First-principles data

Formula & Space group & System & Functional & Remark & Initial-state In 3d binding-energy shift from the perfect crystal (one atom 2.8 Å from the defect's centre) [eV] & Initial-state In 3d binding-energy shift from the perfect crystal (one atom 2.9 Å from the defect's centre) [eV] & Initial-state In 3d binding-energy shift from the perfect crystal (one atom 3.1 Å from the defect's centre, the lower in value of 2 sorts there) [eV] & Initial-state In 3d binding-energy shift from the perfect crystal (one atom 3.1 Å from the defect's centre, the higher in value of 2 sorts there) [eV] & Initial-state In 3d binding-energy shift from the perfect crystal (one atom 3.3 Å from the defect's centre) [eV] & Initial-state In 3d binding-energy shift from the perfect crystal (one atom 4.0 Å from the defect's centre) [eV] \\
\hline
bixbyite diindium trioxide & Ia-3 & H-Al pair (H(i)–Al(In)), charge +1, on the In site with 6 O at 2.18 Å & DFT-r2SCAN & such values missed their lab check, which had only other elements & 0.50 & 0.35 & 0.35 & 0.59 & 0.67 & 0.35 \\